Calculated properties

- ScAsSe in Pnma: r²SCAN mean net atomic charge of Sc from Bader analysis 1.71 e, mean net atomic charge of As from Bader analysis -0.57 e, mean net atomic charge of Se from Bader analysis -1.14 e
- TiP in P6_3/mmc: r²SCAN stiffness matrix element C11 240 GPa, stiffness matrix element C12 85.1 GPa, stiffness matrix element C13 99.4 GPa, stiffness matrix element C33 269 GPa, stiffness matrix element C44 140 GPa
- SrLaAgTe3 in P2_1/m: r2SCAN+rVV10 energy separation between the two highest valence bands 0.15 eV
- C2H7N7O in P21/c: HSE06 calculated direct gap Eg^dir 5.59 eV, bandgap calculated with spin–orbit coupling (SOC) 5.45 eV
- La2Ag in P4/mmm: r²SCAN free-carrier plasma frequency 3.34 eV, Fermi velocity vF (rms) 3.30 ×10⁵ m/s, ρ0λ product 15.9 ×10⁻¹⁶ Ω m², lowest plasma frequency ωp 2.51 eV, ωp,max 3.68 eV, ρλ product along the best axis 12.6 ×10⁻¹⁶ Ω m²
- Zn2Co3O8 in P-1: r2SCAN+U mean net atomic charge of Zn from Bader analysis 1.42 e, mean net atomic charge of Co from Bader analysis 1.68 e, mean net atomic charge of O from Bader analysis -0.98 e
- Zr5Ni2Al in I4/mmm: r²SCAN density of states at the Fermi level 0.74 per eV per atom
- Ca2VO3 in Immm: r2SCAN+U E_form -2.9 eV per atom
- LiC2O2 in C2/m: r2SCAN shifted to the HSE06 gap refractive index (589 nm, 22° from c) 1.48, nb(589 nm) 2.02, real part of the refractive index at 589 nm with the electric field 34° off the a axis 2.03
- Ca2Sc2Sb2P in I4/mmm: r2SCAN+rVV10 (remark: metallic, and in good metals electrons carry most of the heat) ratio of bulk modulus to shear modulus 1.70, compressional wave velocity 5.13 km s⁻¹, sound velocity vT (shear mode) 2.95 km s⁻¹, average acoustic velocity 3.27 km s⁻¹, θD 325 K, minimum lattice contribution to the thermal conductivity 0.68 W m⁻¹ K⁻¹
- Ni4IrCu3 in P2/c: r²SCAN Ni 3d orbital occupancy per atom 8.8, normalized first moment of the occupied Ni 3d projected density of states about EF -2.00 eV, Ir 5d orbital occupancy per atom 8.2, normalized first moment of the occupied Ir 5d projected density of states about EF -3.31 eV, Cu 3d orbital occupancy per atom 9.7, normalized first moment of the occupied Cu 3d projected density of states about EF -3.05 eV
- RuZn3 in I4/mmm: r²SCAN net spin moment 0.0 μB/atom
- RbIrCdH6 in P312: r2SCAN shifted to the HSE06 gap no(589 nm) 2.01, index of refraction for c-polarized light (589 nm) 1.84
- Na5Pr4Ge4O16F in I-4: r²SCAN E_form -2.6 eV per atom
- K2Cu2PuSe4 in C2/m: r2SCAN+rVV10 electron m* at 2° relative to the a axis 2.2 m₀, effective electron mass in the b direction 17 m₀, me* at 2° from the ab-plane normal 35 m₀
- NiPd4Al in Cmmm: r²SCAN Vzz(Ni) -3.14 ×10²¹ V/m², ηQ(Ni) 0.85, Ni NQCC (absolute value) 12.3 MHz, highest Ni NQR frequency 6.85 MHz, Vzz(Al) -0.55 ×10²¹ V/m², ηQ(Al) 0.42
- V16SiC4 in C2/m: r²SCAN closest V–C contact distance 2.05 Å, closest V–Si contact distance 2.55 Å
- CoSn6Sb in C2/m: r²SCAN mean net atomic charge of Co from Bader analysis -0.56 e, mean net atomic charge of Sn from Bader analysis 0.17 e, mean net atomic charge of Sb from Bader analysis -0.44 e
- Ca3Mn(SO4)2(OH)6·3H2O in P6_3/mmc: r2SCAN+U electron effective mass me* along the c direction 48 m₀
- La2NiAuN in P4/mmm: r²SCAN E_form -0.9 eV per atom
- ZnAlB in P3m1: r²SCAN absorptive part of the interband relative permittivity at 3 eV 15, absorptive part of the interband relative permittivity at 5 eV 2.9
- C15H13N5O in P-1: r2SCAN+rVV10 E above hull 449 meV atom⁻¹, cohesion energy 4.90 eV per atom, density 1.44 g cm⁻³
- NiRhPd2 in P4/mmm: r²SCAN on-site magnetic moment m_Ni 1.04 μB, on-site magnetic moment m_Rh 1.09 μB, on-site magnetic moment m_Pd 0.42 μB
- Ba3MgSn2 in Ibam: r²SCAN Ba 5p orbital occupancy per atom 6.0, barium 5p band centre (filled states only, valence band top at zero) -14.13 eV, Sn 5s orbital occupancy per atom 1.7, tin 5s band centre (filled states only, valence band top at zero) -6.50 eV, Sn 5p orbital occupancy per atom 4.4, tin 5p band centre (filled states only, valence band top at zero) -1.05 eV
- La2MgAg2 in P4/mbm: r²SCAN La 5d orbital occupancy per atom 2.5, normalized first moment of the occupied La 5d projected density of states about EF -1.61 eV, La 4f orbital occupancy per atom 0.1, normalized first moment of the occupied La 4f projected density of states about EF -1.52 eV, Ag 4d orbital occupancy per atom 9.7, normalized first moment of the occupied Ag 4d projected density of states about EF -5.37 eV
- Y3Te2 in R-3m: r2SCAN+rVV10 total DOS at the Fermi energy calculated with SOC 0.58 per eV per atom
- ZrTi3N in Pm-3m: r²SCAN Zr 4d orbital occupancy per atom 3.3, normalized first moment of the occupied Zr 4d projected density of states about EF -1.11 eV, Ti 3d orbital occupancy per atom 2.8, normalized first moment of the occupied Ti 3d projected density of states about EF -1.41 eV, N 2p orbital occupancy per atom 4.2, normalized first moment of the occupied N 2p projected density of states about EF -4.79 eV
- PuCl3 in P6_3/m: r²SCAN c-axis hole effective mass 10 m₀
- TaFeRh2 in P4/mmm: r²SCAN L* value 82, CIELAB a* -1, b* (CIELAB color) -1, CIELAB chroma C* 2
- Pd12PtAg3 in P4/mmm: r²SCAN mean net atomic charge of Pd from Bader analysis -0.02 e, mean net atomic charge of Pt from Bader analysis -0.19 e, mean net atomic charge of Ag from Bader analysis 0.15 e
- K2BaPu2O7 in I4/mmm: r²SCAN m*_DOS (electrons) 5.8 m₀, effective conduction band density of states (300 K) 3.5e+20 cm⁻³, energy of the next same-spin conduction band above the lowest conduction band 0.23 eV, hole effective mass mh* 3.4 m₀, m*_DOS,h 4.9 m₀, effective density of states in the valence band at 300 K 2.8e+20 cm⁻³
- CsCoOsP2 in I-4m2: r²SCAN L* value 72, CIELAB a* -5, b* (CIELAB color) 4, CIELAB chroma C* 6